Computed values

CdIn2PbCl6 (space group R3, no. 146) | DFT-PBEsol | formation energy per atom -0.99 eV/atom
Al5P2AsN2 (space group I-4m2), at 6 GPa | DFT-PBEsol (remark: without LO-TO splitting) | highest phonon wavenumber at q = 0 (without LO–TO splitting) 661 cm-1
YZnGa (space group P6_3mc, no. 186), at a pressure of 4 GPa | WC | density of states within about 0.2 eV of the Fermi energy 0.169 states/eV per atom
ZnAl2O4 spinel (space group Fd-3m) | DD-PBE0 | calculated minimum direct energy gap 7.365 eV
Mg5PdIn (space group P4/mmm, no. 123) | hybrid DFT (HSE06) | volume 21.4 Å³ per atom
CH4 (methane) (space group I-43m, no. 217), at a pressure of 1.5 GPa | vdW-DF3-opt2 | calculated electronic band gap 7.89 eV
Sr3PbSe4 (space group P4/mmm), -0.5% biaxial strain in the (001) plane | hybrid DFT (HSE06) | calculated minimum direct energy gap 1.741 eV
ordered Sc0.4Ga0.2Al0.4N (space group R3m, no. 160) | PET-OMAD-S (machine-learned potential) | elastic modulus C44 126.1 GPa | VRH Poisson's ratio 0.228 | polycrystalline P-wave velocity 9.280 km/s | polycrystalline transverse sound velocity 5.510 km/s | Debye characteristic temperature from elastic data 852.9 K